Task: estimate the rev-vdW-DF2 result for an adlayer of NO on Al-terminated D023-ZrAl3(110) (1.47 nm² cell) (remark: not checked against measurements; the surface itself rearranges; at best metastable in rev-vdW-DF2).
Answer: mean energy of adsorption per adsorbed species at 4.1 nm⁻² (more negative = stronger binding, zero = unbound) -3.04 eV, mean energy of adsorption per adsorbed species at 5.4 nm⁻² (more negative = stronger binding, zero = unbound) -2.93 eV and mean energy of adsorption per adsorbed species at 7.5 nm⁻² (more negative = stronger binding, zero = unbound) -2.72 eV

Q: What does r²SCAN+rVV10 give for the etch step (*N)2(*NH)ZrF + HF(g) + H2O(g) → (*N)2ZrF2···*NH2 + H2O(g) (HF adding across the Zr-N back bond (to *NH), with H2O as the proton's relay; Zr in place of the reacting Si atom; the site also has a dative bond to *NH) on (0001) face of beta-Si3N4 carrying 6.0 NH2 and 6.0 NH groups per square nanometer (cell area 1.50 nm²) (remark: a proton is already shared or passed in the adsorbed state)?
A: The barrier ZPE correction (referenced to the adsorbed initial state) is 0.02 eV and the vibrational zero-point term in the energy of co-adsorption of both unreacted molecules is 0.12 eV.

Q: What does HSE06 on r²SCAN geometries give for an O atom (bonded to 1 In and 2 Ga; 2.85 Å from the defect) at an O vacancy holding one H (charge -1; as H on metal; the missing O was bonded to 1 In and 2 Ga; nearest metals Ga at 1.8 Å, In at 2.4 Å, Ga at 2.8 Å, In at 3.4 Å and Ga at 3.5 Å) in a-InGaZnO (In:Ga:Zn = 3:2:1) (remark: such values missed their lab check; a learned potential made the glass; it may ionize in a larger cell; metals trap two of the electrons, and in HSE06 such forms are almost never as stable as charge +1)?
A: The ¹⁷O quadrupolar coupling constant C_Q is 5.90 MHz.

Q: What does transition-state theory on RPBE//r²SCAN+rVV10 give for the ligand transfer O* + SiF4 → O-SiF3* + F*, which hands F to a top Si atom (originally bonded to 4 O) on amorphous SiO2 with 1.4 free OH per nm² (1.45 nm² supercell) (remark: not checked against measurements; one patch of a glass that a learned potential made; the site is in a strained three-membered ring; the surface is metastable, as it has a lower form)?
A: The log10 of the rate in s⁻¹ at which a free site reacts over the barrier with the gas at 1 Torr, 150 °C is -17.1, the log10 of the rate in s⁻¹ at which a free site reacts over the barrier with the gas at 1 Torr, 250 °C is -13.6 and the log10 of the rate in s⁻¹ at which a free site reacts over the barrier with the gas at 1 Torr, 350 °C is -11.3.

Task: estimate the r2SCAN result for polar orthorhombic (Pca21) HfO2 with Ag on 6.25% of the cation sites and compensating vacancies on 4.69% of the O sites (stress-free, one quasi-random Hf30Ag2O61 cell, lowest unconstrained path found for polarization reversal in 32 formula units) (remark: not checked against measurements).
Answer: energy barrier for polarization reversal 17.9 meV per formula unit

Q: What does DD-PBE0 on HSE06 geometries give for Ta on Hf's site next to interstitial H in monoclinic HfO2 [P21/c] (charge -1, spin 1/2, about C1 symmetry)?
A: The net unpaired spin on all hydrogen atoms combined is 0.00 electrons, the net unpaired spin on all hafnium atoms combined is 0.07 electrons, the net unpaired spin on all oxygen atoms combined is 0.23 electrons and the net unpaired spin on all tantalum atoms combined is 0.70 electrons.

Q: What does r2SCAN give for Hf_Ni in Ni2Al3 [P-3m1] (remark: not checked against measurements; may not be converged with the cell's size)?
A: The Hf impurity formation energy, referenced to bulk Hf and bulk Ni is 4.09 eV.

Task: estimate the r²SCAN+rVV10 result for adsorbed SiH3(NiPr2) on clean GaN(10-10) (intact molecule, surface coverage 1.01 nm^-2) (remark: not checked against measurements; at best metastable, as a reacted form is lower in r2SCAN+rVV10).
Answer: ΔE_ads (negative means binding) -1.38 eV

Q: What does optB88-vdW//rev-vdW-DF2 give for the reaction SiH2I2* → SiHI2* + H* on Ni/Si-terminated NiSi(111) precovered with 0.6 iPr-dad per nm² (1.54 nm² cell, iPr-dad: 1,4-diisopropyl-1,4-diazabutadiene) (remark: the same calculation in rev-vdW-DF2 missed its lab check on clean surfaces' barriers; a lower path, on which other bonds change too, may exist; further bonds break past the saddle)?
A: The reverse Ea relative to isolated adsorbed products is 1.44 eV and the saddle-point energy with respect to the gaseous reactant is -0.72 eV.

Task: estimate the r2SCAN result for the Si_B-C_N complex in BN [F-43m] (ground-state structure at each charge state q) (remark: not checked against measurements).
Answer: minimum principal component of the elastic dipole tensor for q = 0 (positive = expansive) 20.6 eV, second-largest principal component of the elastic dipole tensor for charge state 0 (positive if the defect expands the lattice) 20.6 eV and P1 in the 0 charge state (elastic dipole principal values ordered P1 ≥ P2 ≥ P3, positive for dilatation of the crystal) 21.5 eV

Q: What does DD-r²SCAN give for the V_In-Mg_Zn complex in InGaZnO4 [P2/m] (cation-ordered structure, In site coordinated by 6 O, average distance 2.19 Å, total magnetic moment 1 μB for q = -2 and 0 μB for q = -3) (remark: the same atoms are lower as another defect; the pair isn't bound at some charges; such values missed their lab check)?
A: The relaxation energy in charge state -2, from the equilibrium geometry of charge state -3 is 1.24 eV, the Huang–Rhys factor S for relaxation in charge state -2 from the geometry of charge state -3 is 37, the effective phonon frequency ħΩ for charge state -2 in the -2/-3 configuration coordinate diagram is 29 meV, the relaxation energy in charge state -3, from the equilibrium geometry of charge state -2 is 1.34 eV, the Huang–Rhys factor S for relaxation in charge state -3 from the geometry of charge state -2 is 35 and the effective phonon frequency ħΩ for charge state -3 in the -2/-3 configuration coordinate diagram is 34 meV.

Q: What does HSE06 on r²SCAN geometries give for an H atom (neighbours Ga at 1.62 Å (which has 4 O), Ga at 1.78 Å (3 O); nearest O at 2.40 and 2.46 Å; H at 2.18 Å) at an O vacancy holding two H (charge 0; as two H on metals; the missing O was bonded to 3 Ga; nearest metals Ga at 1.6 Å, Ga at 2.0 Å, Ga at 2.1 Å, Ga at 3.0 Å and Ga at 3.6 Å) in am-Ga2O3 (remark: such values missed their lab check, which had only other elements; a learned potential made the glass)?
A: The C_Q(²H) is 0.081 MHz and the electric field gradient asymmetry parameter is 0.25.